DFT results

CH3CH(CH3)OH* → CH3CH(CH3)O* + H* on Mo(110) already carrying 5.3 × 10¹⁴ Br adatoms/cm², in-plane cell area 1.12 nm² | r2SCAN+rVV10//rev-vdW-DF2 (remark: the same calculation in rev-vdW-DF2 missed its lab check on clean surfaces' barriers; any barrier to entering the layer is left out) | E_TS relative to the gas-phase reactant: -0.42 eV